Calculated properties

Compound, Case, Theory, Zr-Cl distance [Å], Zr-N distance [Å], Cl-Zr-N angle [degrees]
gaseous ZrCl(NH2)⁻, "doublet, anion of: amidochlorozirconium", ωB97X-D3(BJ), 2.445, 2.056, 150